DFT results

formula	symmetry	case	method	workfunction [eV]
HgTh2(211) surface	I4/mcm, #140	-	r²SCAN	3.56
Y4SiSe3(100) surface	I4/mmm, #139	-	r²SCAN	2.80
Zn2Au4Ag5(113) surface	C2/m, #12	-	r²SCAN	4.67
SnNiY(100) surface	Pnma, #62	no spin	r²SCAN	2.61
Al12Si(321) surface	Im-3, #204	-	r²SCAN	4.15
Nb6Mo5Os	Immm	(120) surface	r²SCAN	3.90
Cr3C2 (chrome carbide)	Cmcm, #63	(130) surface	r2SCAN+rVV10	4.71
Fe2Mn5(201) surface	C2/c, #15	-	r²SCAN	4.59
Sn4Cu8Ca3(21-30) surface	P6_3mc, #186	-	r²SCAN	3.28
Th2Zn17-type Al2Fe15Sm2(10-11) surface	-	-	r²SCAN	3.67
Ga5Sr3(10-10) surface	P6_3/mmc, #194	-	r²SCAN	2.63
SnZrCu2(11-20) surface	P6_3/mmc, #194	-	r²SCAN	4.63